DFT results

clean (111) surface of aluminum, surface Al atom (bonded to 6 Al, and to Cl of the adsorbate; 0.3 Å above the adsorbate-free surface's top heavy atom) beside the adsorbed product of the step TaCl5 → TaCl4* + Cl*, surface coverage 0.91 nm⁻²
functional: PBEsol ΔSCF on r²SCAN+rVV10 geometries
remark: its lab check passed, but had no case like this; the product may have lower forms
Al 2p3/2 core-level binding energy relative to EF (calibrated against one experimental peak): 73.04 eV
Al 2p3/2 CLS relative to the substrate component: 0.40 eV

AlN(0001) with 3/4 ML of F (1 ML = one per top-layer Al atom), surface Al atom (bonded to 3 N, and to O of the adsorbate; 1.7 Å below the adsorbate-free surface's top heavy atom) beside intact adsorbed EtOH, surface coverage 1.00 nm⁻²
functional: r²SCAN ΔSCF on r²SCAN+rVV10 geometries
remark: its lab check passed, but had no case like this; the slab has an unscreened polarization field; the slab's own field lowers the top's lines by roughly 0.55 eV against the substrate's; its calibration, in a metal, may not carry over; a bond of the surface opens
Al 2p3/2 binding energy (referenced to the vacuum level of the adsorbate-free surface, calibrated to one measured line): 80.33 eV

surface-hydroxylated (0001) α-Al2O3 (areal density of bridging OH = 15.3 nm⁻²), Al atom (bonded to 3 H and N, and to O of the surface) of intact adsorbed AlH3(NMe3), surface coverage 0.73 nm⁻²
functional: PBEsol ΔSCF on r²SCAN+rVV10 geometries
remark: its lab check passed, but had no case like this; its calibration, in a metal, may not carry over
Al 2p3/2 binding energy (referenced to the vacuum level of the adsorbate-free surface, calibrated to one measured line): 77.30 eV